Simulation summary

K4SCl2 (space group R-3m); hybrid DFT (HSE06); calculated least direct gap: 3.75 eV
Ba2PI (space group P-3m1); DFT (r2SCAN); electronic permittivity by r2SCAN: 5.37
LaAuAl (space group I4_1md); DFT (r2SCAN); volume: 25.0 Å³ per atom
BaSrNI (space group P2/m); r²SCAN+rVV10; net moment: 0.00 μB per atom
YBrCl6 (space group C2/c); r²SCAN+rVV10; field gradient Vzz at Br: -113.27 10²¹ V/m²; asymmetry η of the gradient at Br: 0.08; quadrupole resonance frequency of ⁷⁹Br: 423.1 MHz; quadrupole coupling of ⁷⁹Br: 845.5 MHz
Al(CN2)F (space group Pmmm); DFT (r2SCAN); net moment: 0.00 μB per atom
KMgP (space group P4/nmm); hybrid DFT (HSE06); net moment: 0.00 μB per atom
LiTi2In (space group I4/mmm); DFT (r2SCAN); volume: 17.8 Å³ per atom